TaNdO4 (No. 14) / hybrid DFT (HSE06) (remark: 4f levels left out) / calculated energy band gap 5.2 eV
W5Os2Ir5 (P2/m) / DFT (r2SCAN) / ΔEf -0.2 eV atom⁻¹
Sc3C2(10-1) (No. 12) / DFT (r2SCAN) / surface energy γ 1.2 J/m^2
TaFeSi2 (Pbam), (001) surface / DFT (r2SCAN) / surface energy γ 2.0 J/m^2